{"compound": "non-crystalline InGaZnO4", "system": "O atom (bonded to 2 In, 1 Ga and 1 Zn; 2.63 Å from the defect) at interstitial H (charge -1; as H on metal; nearest metals In at 2.1 Å, In at 2.1 Å, Zn at 2.7 Å, Ga at 2.7 Å and In at 2.7 Å)", "method": "DFT-r2SCAN", "remark": "such values missed their lab check; a learned potential made the glass; usually not the lowest form at this charge", "quadrupole coupling C_Q of ¹⁷O [MHz]": 4.40, "field-gradient asymmetry η": 0.66}